Q: What does r2SCAN meta-GGA give for the point defect Cu_Al in AlInP2 [P-4m2]?
A: The Bader charge of the Cu atom (defect charge +1) is 0.41 e, the Bader charge of the Cu atom (defect charge 0) is 0.41 e, the Bader charge of the Cu atom (defect charge -1) is 0.39 e and the Bader charge of the Cu atom (defect charge -2) is 0.30 e.

Q: What does r2SCAN+rVV10 give for the point defect Cu_Al in Al2SbAs [P-4m2] (chemically ordered alloy) (remark: this charge state isn't settled)?
A: The Bader charge of the Cu atom (defect charge 0) is 0.14 e.